methylated amorphous SiO2 with 2.8 Si-CH3/nm² and 1.4 OH/nm² (model of SiOCH), reaction C-H* + RuO4 → C-(RuO4·H)* at a full inhibitor layer of butyl(dimethylamino)dimethylsilane (bound by SiMe2(nBu)(NMe2) + H* → SiC6H15* + C2H7N; 0.7 per nm²), 10 Pa gas pressure, 1.45 nm² cell by transition-state theory on r2SCAN+rVV10 (remark: not checked against measurements; one patch of a glass that a learned potential made; the product can fall back, so it assumes a further step that takes 1 s; the slab may have a lower form; with estimated vibrations) -> log10 of the net rate per site in s⁻¹, ignoring competing reactions (150 °C) -9.5, log10 of the net rate per site in s⁻¹, ignoring competing reactions (250 °C) -7.6, log10 of the net rate per site in s⁻¹, ignoring competing reactions (350 °C) -7.3